With r2SCAN+U, we obtain for Bi2FeIrO8 (space group Cmmm) a magnetic moment at the Fe site of 3.93 Bohr magnetons and a magnetic moment at the Ir site of -0.53 Bohr magnetons.
Calculations on AlCrFeO4 (space group C2/c, #15) with r2SCAN+U yield a b-axis electron effective mass of 0.74 m_e, an effective mass of electrons normal to the (100) plane of 1.1 m_e and a me*[001] of 1.7 m_e.
With DFT (r2SCAN), we obtain for SrSiP2 (space group I-42d) a me* in the ab plane of 0.56 m_e and a me*[001] of 0.70 m_e.
Calculations on TlCu(CO3)(OH) (space group P6_3/m, #176) with r2SCAN+rVV10 shifted to the HSE06 gap yield a refractive index extrapolated to infinite wavelength of 1.83, an ε∞ of 3.35, an index of refraction at 589 nm of 1.87, an optical anisotropy Δn in the long-wavelength limit of 0.058, a 589 nm birefringence of 0.062 and an Abbe number of 33.
Calculations on Au3InSr2Zn4 (space group P-4m2, #115) with DFT (r2SCAN) (remark: metallic, and in good metals electrons carry most of the heat) yield a ratio of bulk to shear moduli (K/G) of 3.34, a compressional wave velocity of 3.31 km s⁻¹, a vt of 1.53 km s⁻¹, an average acoustic velocity of 1.72 km s⁻¹, a Debye temperature TD of 184 K and a κL,min of 0.46 W/m·K.
Calculations on Ag2CoI4 (space group I-42m, #121) with r2SCAN+U+rVV10 yield a maximum local spin magnetic moment μ_spin within a sphere of 2.58 Bohr magnetons.
With DFT (r2SCAN), we obtain for CuNi3Si4Y2 (space group P-4m2, #115) an electric field gradient Vzz at Y of 3.18 ×10²¹ V/m², an yttrium electric field gradient (EFG) asymmetry parameter of 0.25, an electric field gradient Vzz at Cu of -0.16 ×10²¹ V/m², a copper electric field gradient (EFG) asymmetry parameter of 0.00, a size of the Cu NMR quadrupolar coupling CQ of 0.870 MHz and a frequency of the uppermost Cu NQR line of 0.435 MHz.
Calculations on CsPaP2 (space group R-3m) with r2SCAN+rVV10 shifted to the HSE06 gap yield a refractive index at 589 nm (E ⊥ c) of 4.62 and a refractive index nc at 589 nm of 3.33.
With DFT (r2SCAN), we obtain for PtRh2Sn4 (space group C2/m, #12) a nearest-neighbour bond length d(Rh–Sn) of 2.63 Å and a nearest-neighbour bond length d(Pt–Sn) of 2.73 Å.
Calculations on Ni7V (space group P-6m2, #187) with DFT (r2SCAN) yield a computed Eg of 0.00 eV.
With hybrid DFT (HSE06), we obtain for Ba3O15Ta4Ti (space group P4/mbm, #127) a computed Eg of 3.57 eV.
With DFT (r2SCAN), we obtain for VFe4Ni3 (space group Immm) an avg. Bader charge (V) of 1.01 e, an avg. Bader charge (Fe) of 0.13 e and an avg. Bader charge (Ni) of -0.51 e.
With r2SCAN+rVV10, we obtain for Br8Cs3HgTl3 (space group R-3m, #166) a nearest-neighbour bond length d(Hg–Br) of 2.86 Å, a nearest-neighbour bond length d(Tl–Br) of 3.31 Å and a nearest-neighbour bond length d(Cs–Br) of 3.52 Å.
Calculations on MgPt3Zn2 (space group Cmmm) with DFT (r2SCAN) yield a mean atomic volume of 14.6 A^3/atom.
With DFT (r2SCAN), we obtain for Ta4Ti4W3 (space group C2/m, #12) an avg. Bader charge (Ti) of 0.99 e, an avg. Bader charge (Ta) of -0.11 e and an avg. Bader charge (W) of -1.17 e.
Calculations on ZnTi4N2S (space group P-6m2) with DFT (r2SCAN) yield an absorption cross section per particle volume (C_abs/V) for a small sphere immersed in water, 400 to 700 nm of 17 μm²/μm³ and an absorption cross section per particle volume (C_abs/V) for a small sphere immersed in water, 700 to 1350 nm of 5.1 μm²/μm³.